At the r²SCAN level, a (10-10) slab of EuCdSn in P6_3mc (4.2 Å slab) shows a magnetic moment of 2.36 μ_B/atom.
At the r²SCAN level, a (110) slab of Sc4PdAg3 in P4/mmm (4.7 Å slab) shows a D(E) averaged from about 0.2 eV below to about 0.2 eV above EF of 1.048 states/eV per atom.
According to r²SCAN, a (11-20) slab of In2CuAu3Sn3 in P3m1 (6.9 Å slab) has a calculated bandgap of 0.00 eV.
According to vdW-DF3-opt2, Ti4SiC2 in Cmcm (remark: doubtful: it includes the strain energy of another functional's geometry) has a ΔHf of -0.86 eV/atom.
According to r²SCAN, a (111) slab of Ti6Ga2C in Fm-3m (18.7 Å slab) has a magnetic moment of 0.41 μ_B/atom.
At the BLYP level, K4PdAs2 in R-3m shows a D(E) averaged from about 0.2 eV below to about 0.2 eV above EF of 0.880 states/eV per atom.
At the r²SCAN level, Ni substituting for Pt (site 3 of 3) in Pt5Au in P4/mmm (5% Ni) shows a unit cell dimension a of 2.796 Å, a c lattice constant of 11.90 Å, an average distance from the dopant site to its 12 nearest neighbors of 2.744 Å and a volume change per atom of -0.867 %.
According to r²SCAN, a (10-10) slab of CdZn2S2Se in P6_3mc (10.3 Å slab) has a valence band maximum below the vacuum level of 6.02 eV.
According to r²SCAN, a H_i[0] center in Fe13Ga9 in C2/m (44-atom simulation cell) has a D(E) averaged from about 0.4 eV below to about 0.4 eV above EF of 0.476 states/eV per atom, a spin polarization near the Fermi level of -36.81 %, a cell spin magnetic moment of 64.62 μ_B and a maximum local spin moment of 2.794 μ_B.
At the r²SCAN level, a (110) slab of fergusonite gadolinium niobate (9.6 Å slab) shows a magnetic moment of 1.17 μ_B/atom.
According to DFT-LDA, a neutral Zn vacancy in Zr2Pd4ZnAl in P-3m1 (72-atom cell) has a D(E) averaged from about 0.4 eV below to about 0.4 eV above EF of 0.578 states/eV per atom.
At the r²SCAN level, LiZrRhPb in F-43m (remark: doubtful) shows a directionally averaged hole effective mass (harmonic mean) of 0.579 m0.